formula	symmetry	functional	remark	formation energy per atom [eV atom⁻¹]
NiIr₂PtSi₄	#6	GGA-PBE	doubtful: it includes the strain energy of another functional's geometry	-0.66